First-principles data

amorphous phase of InGaZnO4 (3 K/ps quench), In atom (bonded to 6 O at 2.10 to 2.26 Å), pristine structure from quench run 1 / r²SCAN (remark: such values missed their lab check, which had only other elements; a learned potential made the glass) / ¹¹⁵In nuclear quadrupole coupling constant (C_Q) -76 MHz / electric-field-gradient (EFG) asymmetry η 0.30
the gas-phase dissociation GeCl(NMe2)2 → GeCl(NMe2) + NMe2 / PBE0-D3(BJ)//ωB97X-D3(BJ) (remark: not checked against measurements) / dissociation energy at 0 K 0.92 eV
gas-phase dissociation AlH(iBu) → AlH + iBu / PBE0-D3(BJ)//ωB97X-D3(BJ) (remark: not checked against measurements) / dissociation energy at 0 K 1.89 eV
α-quartz SiO2, interstitial H (H(i)) diffusion, path: the lowest for long-range travel along one line, charge -1 / HSE (remark: a rival form or path lies close; not checked against measurements) / minimum eigenvalue of ΔP_ij = P_ij(saddle) − ⟨P_ij(ground state)⟩, averaged over orientations, P being the elastic dipole tensor (positive for expansion) -3.7 eV / intermediate principal value of the saddle-point elastic dipole tensor relative to the orientation-averaged ground state (positive = expansive) -1.2 eV / largest principal value of the saddle-point elastic dipole tensor relative to the orientationally averaged ground-state dipole tensor (positive for lattice expansion) 1.6 eV